bare Cu(111) slab, reaction CH3S* → CH3* + S* at a full inhibitor layer of methanethiol (bound by MeSH → CH3S* + ½ H2; 6.1 per nm²), supercell area of 1.48 nm²
functional: r2SCAN+rVV10
Bader charge of the reacting Cu atom at the transition state: 0.29 e
Bader charge of the reacting C atom at the transition state: -0.20 e
Bader charge of the reacting S atom at the transition state: -0.55 e